{"compound": "amorphous In-Ga-Zn oxide (In:Ga:Zn = 4:2:3)", "system": "Zn atom (bonded to 4 O at 1.94 to 2.14 Å), defect-free, quenched sample 4", "method": "LAK on r2SCAN geometries", "remark": "such values missed their lab check; a learned potential made the glass", "⁶⁷Zn quadrupole coupling constant (C_Q) [MHz]": 25.0}
{"compound": "self-trapped hole center in the peroxide configuration (q = +2) in amorphous In-Ga-Zn oxide (2:1:2 cation ratio)", "system": "mean over sites at the top of the valence band, Fermi level at the conduction band minimum, against the perfect film", "method": "HISS", "remark": "a learned potential made the glass; not checked against measurements, and a related check on crystals missed", "formation energy of the defect in the +2 charge state [eV]": 3.94}
{"compound": "gaseous SiClBr3", "system": "name: tribromochlorosilane", "method": "B2GP-PLYP-D3(BJ)//ωB97X-D3(BJ)", "remark": "not checked against measurements", "electron affinity (adiabatic) [eV]": 1.10, "negative-ion vertical detachment energy [eV]": 2.82}
{"compound": "aqueous cleavage of the Si-N bond of Si(SiH3)(NH2)2-NHSiH3 (a cluster model of silicon-rich nitride) by F⁻", "system": "3 further explicit waters, etchant at 1 mol/L, associative path", "method": "PBE0-D3(BJ)/SMD//B3LYP-D4", "remark": "this method missed its lab check; the vibrations don't confirm a saddle; ωB97M-V's Si-N barriers are far below those from measured etch rates", "Gibbs free energy barrier at 25 °C (largest rise from the reactants or any preceding minimum) [kJ/mol]": 79.3, "log10(k_Eyring/s⁻¹) per bond at 25 °C with 1 mol/L etchant": -1.1}
{"compound": "CO* → C* + O* on Al/Ni-terminated NiAl(110)", "method": "optB88-vdW//rev-vdW-DF2", "remark": "not checked against measurements", "ΔE_r (each adsorbed species calculated separately) [eV]": -0.36}
{"compound": "clean Co(0001)", "system": "ordered monolayer of the phosphonic acid C4H11O3P (R-PO(OH)2 → RPO3* + H2, R = butyl), 3.81 molecules per nm², 1 per cell", "method": "optB88-vdW on rev-vdW-DF2 geometries", "remark": "not checked against measurements", "reaction energy per molecule relative to the uncoated surface and gas-phase molecules (negative = favorable) [eV]": -1.42}
{"compound": "P-4m2 Si3Ge with 7.5×10²⁰ Bi atoms/cm³ occupying 2.08% of the Si positions", "system": "ordered alloy, periodic array of neutral dopants, site beside 2 Si and 2 Ge, at the undoped r2SCAN lattice, site symmetry mm2, no spin-orbit coupling", "method": "TASK on r2SCAN geometries", "remark": "not checked against measurements; another form is close in energy, and other methods may prefer it", "root-mean-square matrix element for electron scattering by dopants, multiplied by the cell volume, at wavevector transfer 0.57 Å⁻¹ and 0.21 eV from the band edge [eV Å³]": 66}
{"compound": "SiF3I on tetragonal WSi2(112) with Si termination", "method": "optB88-vdW//rev-vdW-DF2", "remark": "the same calculation in rev-vdW-DF2 missed its lab check", "binding energy to the surface (negative if bound) [eV]": -0.46, "ΔE_f [HF(g)/SiH4(g)/HI(g)/H2(g) reference] [eV]": -5.06}
{"compound": "octafluorocyclobutane adsorbed on bare amorphous InGaZnO4", "system": "coverage 0.86 per nm², intact", "method": "rev-vdW-DF2//r2SCAN+rVV10", "remark": "not checked against measurements; one small patch, and a learned potential made the glass", "ΔE_ads (negative means binding) [eV]": -0.55}
{"compound": "gas-phase dissociative ionization e⁻ + MgEt(OH) → Mg(OH)⁺ + C2H5 + 2 e⁻", "method": "r2SCAN-D4//ωB97X-D3(BJ)", "remark": "not checked against measurements", "thermochemical onset at 0 K [eV]": 9.57}
{"compound": "rhombohedral barium metatitanate", "space_group": "R3m", "system": "La-for-Ti substitution (LaTi), with the pure elements as reservoirs", "method": "r2SCAN with HSE06 band edges", "remark": "not checked against measurements", "formation energy for E_F in the middle of the band gap [eV]": 2.65, "energetically most favorable charge state, Fermi level halfway between VBM and CBM [e]": -1}
{"compound": "wurtzite aluminium nitride", "space_group": "P63mc", "system": "Tc-for-Al substitution (TcAl), in its lowest form at each charge", "method": "HSE", "remark": "not checked against measurements", "(+/0) defect level above the top of the valence band [eV]": 2.83, "shift per unit pressure of the (+1/0) defect level measured from the valence band edge, E_T − E_V [meV/GPa]": 2, "rate of change with pressure of E_C − E_T for the (+1/0) level [meV/GPa]": 42}
{"compound": "the gas-phase reaction Ge(NEt2)2 → Ge(NEt2) + NEt2", "method": "CCSD(T)//PBE0-D3(BJ)", "remark": "not checked against measurements", "bond dissociation enthalpy at 298 K [kJ/mol]": 280.9}
{"compound": "N on O's site in amorphous In-Ga-Zn oxide (In:Ga:Zn = 5:1:3)", "system": "at an O site originally bonded to Zn at 2.06 Å, In at 2.09 Å, In at 2.12 Å, In at 2.46 Å, Fermi level at the conduction band minimum, against ½N2 and ½O2", "method": "DD-PBE0", "remark": "a learned potential made the glass; not checked against measurements, and a related check on crystals missed; a single hole may be bound too weakly; one site in one model", "formation energy of the defect in the 0 charge state [eV]": 4.61}
{"compound": "α-cristobalite-type SiO2(101) with a surface chlorine concentration of 4.9 × 10¹⁸ atoms m⁻²", "system": "surface O atom (bonded to 2 Si; 2.3 Å below the surface's top heavy atom; one of 8 alike)", "method": "HSE06 ΔSCF on r2SCAN+rVV10 geometries", "remark": "its lab check passed, but had no case like this", "E_B(O 1s) (E_vac = 0, calibrated to one experimental line) [eV]": 538.45, "XPS chemical shift of O 1s from the substrate component [eV]": 0.03}
{"compound": "Rh (elemental rhodium)", "space_group": "Fm-3m", "system": "free-standing (111) slab, 1.32 nm thick,, 6 atomic layers, 300 K, current along [1-21]", "method": "PBEsol on rescaled r2SCAN geometries", "remark": "not checked against measurements; functionals differ widely on its moments", "ballistic conductance per unit width [G₀/nm]": 31.9, "area-normalized ballistic conductance [×10¹⁵ S/m²]": 1.89, "ballistic conductance per unit area relative to bulk": 0.813, "ratio of electrical conductivity to that of the bulk for a common constant relaxation time": 0.642}
{"compound": "Si0.75Ge0.25(001) channel strained to Si with HfO2/SiO2 as gate dielectric", "system": "Si atom (bonded to 4 O at 1.60 to 1.63 Å; 2.5 Å into the amorphous SiO2 from the SiO2/HfO2 interface nearest the channel's upper face) in a stack", "method": "HSE", "remark": "one small model of the interface; the alloy is an ordered stand-in", "ground-state Si partial charge from intrinsic atomic orbitals [e]": 1.83}
{"compound": "reaction of [Cu(H2O)6]²⁺ with C2H3N3 in water to give [Cu(C2H3N3)(H2O)5]²⁺ and H2O", "system": "ligand, in any protonation state: 1,2,4-triazole", "method": "PBE0-D3(BJ)/SMD//B3LYP-D4 with 12 explicit outer waters", "remark": "the same calculation in ωB97M-V/SMD missed its lab check; the method's mean absolute error on like measurements is 2.2 log units", "log10 of the stability constant at 25 °C": 3.2}
{"compound": "attack of H3PO4(aq) that breaks the Si–N bond of Si(NHSiH3)2F-NHSiH3 (a cluster representing silicon nitride)", "system": "3 further explicit waters, etchant at 1 mol/L, associative path", "method": "r2SCAN-D4/SMD//B3LYP-D4", "remark": "this method missed its lab check", "Gibbs free energy of the reactant complex relative to the separated reactants at 25 °C [kJ/mol]": 23.9, "relative Gibbs energy of TS1 (Si-O formation, 25 °C, separated reactants taken as zero) [kJ/mol]": 36.0, "ΔG for forming the first intermediate, an adduct, from the separate reactants at 25 °C [kJ/mol]": 25.8, "G(TS2) − G(separated reactants) for H transfer at 25 °C [kJ/mol]": 30.7, "relative free energy at 25 °C of the adduct formed as the second intermediate, with the sum of the isolated reactants set to zero [kJ/mol]": 1.1, "free energy of adduct intermediate IM3 with respect to the isolated reactants at 25 °C [kJ/mol]": -5.7}
{"compound": "MoSi2", "space_group": "I4/mmm", "system": "interstitial O", "method": "r²SCAN", "ΔV_rel, 225-site supercell [Å^3]": 11.0, "separation between the defect atom and its nearest Si neighbour [Å]": 1.79, "Q_Bader(O), defect atom [e]": -1.67}
{"compound": "LaNi2B2C (lanthanum nickel borocarbide)", "space_group": "I4/mmm", "system": "r2SCAN structure", "method": "r²SCAN", "average carrier speed at the Fermi level [×10⁵ m/s]": 5.27}
{"compound": "gas-phase reaction Sb(OEt)3 → SbH(OEt)2 + MeCHO", "method": "PBE0-D3(BJ)", "magnitude of the imaginary frequency at the transition state [cm^-1]": 502, "C-H distance of the breaking bond at the TS [Å]": 1.453, "Sb-O distance of the breaking bond at the TS [Å]": 2.388, "internuclear distance of the partially formed Sb-H bond in the activated complex [Å]": 1.881}
{"compound": "amorphous HfOF2", "system": "reaction Hf(hfac)4* → Hf vacancy + Hf(hfac)4(g) at a top Hf atom (originally bonded to 6 F), 1.39 nm² cell", "method": "HSE06-D3(BJ)//r2SCAN+rVV10", "remark": "not checked against measurements; a state may be metastable; crowded by its periodic images; one site of one small amorphous model", "desorption energy (E_des) of the etch product [eV]": 1.40}
{"compound": "monoclinic hafnium(IV) oxide", "space_group": "P21/c", "system": "P-for-Hf substitution (PHf), net spin 1 μB at charge 0 and 0 μB at charge -1", "method": "HISS", "remark": "one charge is never the lowest (negative U); such values missed their lab check", "E_rel (q = 0, from the q = -1 geometry) [eV]": 1.39, "Huang–Rhys factor on the q = 0 potential energy surface, starting from the q = -1 structure": 28, "effective phonon frequency ħΩ for charge state 0 in the 0/-1 configuration coordinate diagram [meV]": 45, "E_rel (q = -1, from the q = 0 geometry) [eV]": 1.52, "Huang–Rhys factor on the q = -1 potential energy surface, starting from the q = 0 structure": 30, "effective phonon frequency ħΩ for charge state -1 in the 0/-1 configuration coordinate diagram [meV]": 46}